Computed values

| compound | case | functional | Pt-C distance in the transition state (breaking bond) [Å] | magnitude of the transition state's imaginary frequency (rigid slab) [cm-1] | net Bader charge on the adsorbate in the transition state [e] | zero-point correction to the forward barrier [eV] |
|---|---|---|---|---|---|---|
| reaction Pt(CH3)(cod)* → Pt(cod)* + CH3* on Pt(111) | cod: 1,5-cyclooctadiene | rev-vdW-DF2 | 2.28 | 168 | 0.47 | -0.06 |